First-principles data

Calculations on Ca₃Cu₂O₄Br₂ in I4/mmm (double counting: following, kelvin: 600) with PBEsol+DMFT at 600 K yield a relative spectral weight of the magnetic ions at the poorer edge of that gap of 60 %. Calculations on RbTa(BO₃)₂ in R-3m with r²SCAN yield a density of 4.85 g/cc and an E_coh of 6.58 eV per atom.